h-BN (space group P63/mmc), interstitial H next to interstitial H, at the measured lattice, charge +1, spin 1/2, about Cs symmetry, nucleus: B with 1 H at 1.34 Å and 3 N at 1.46 to 1.56 Å, 1.34 Å from the atom with the most spin; r2SCAN on HSE06 geometries (remark: this charge is never the stable one); quadrupole coupling eQVzz/h of ¹¹B -1.47 MHz; net spin on the atom (in its Voronoi cell) 0.043 electrons